At the r²SCAN+SOC level, Zr₃NbC₄ (Cmmm) shows a density of states N(E) averaged over approximately E_F ± 0.2 eV of 0.215 states/eV per atom.